1. Tl3InCl4 (space group R3m): r2SCAN+rVV10 net magnetic moment μ 0.00 μB per atom
2. orthorhombic PbV3O6(PO4) (space group Pna21, #33): HSE06 largest atom-resolved magnetic moment 0.74 Bohr magnetons, magnetic polarization J 0.11 T, energy advantage of parallel spin alignment over the best alternative arrangement 0.0 meV per magnetic atom
3. orthorhombic CsMn4PSe3 (space group Amm2, #38): r2SCAN+rVV10 volume per atom 28.5 Å^3/atom
4. monoclinic Li2Ni3CoO8 (space group Cm, #8): r2SCAN+U (remark: the magnetic order is undecided) largest atom-resolved magnetic moment 2.80 Bohr magnetons, magnetic polarization J 0.27 T
5. orthorhombic LuPdP (space group Pnma, #62): r2SCAN shear modulus 70 GPa, Young's modulus 179 GPa
6. orthorhombic Ce3Si2B12 (space group Cmmm, #65): r2SCAN ΔHf -0.59 eV atom⁻¹
7. Cr3Re (space group Pm-3n): PBE bulk modulus B0 277 GPa
8. tetragonal Na2La2Ti3O10 (space group I4/mmm, #139): r2SCAN ΔHf -3.27 eV atom⁻¹
9. orthorhombic GdNi3IrB (space group Cmm2, #35): r2SCAN net magnetic moment μ 1.15 μB per atom
10. tetragonal Nb2Co4AlSi (space group P4/mmm, #123): r2SCAN ΔHf -0.43 eV atom⁻¹
11. Sr3PbO4 (space group Pm-3m): r2SCAN shear modulus 54 GPa, Young's modulus 137 GPa
12. tetragonal TiCo5Si2 (space group P4/mmm, #123): r2SCAN theoretical band gap 0.00 eV
13. tetragonal Dy2RhAg (space group P4/mmm, #123): r2SCAN ΔHf -0.65 eV atom⁻¹
14. CaPbMgCl6 (space group P-6): r2SCAN+rVV10 ΔHf -2.04 eV atom⁻¹
15. trigonal Al5MoN4 (space group P3m1, #156): r2SCAN volume per atom 11.7 Å^3/atom
16. cubic perovskite CsCdF3 (space group Pm-3m): r2SCAN0 ΔHf -2.79 eV atom⁻¹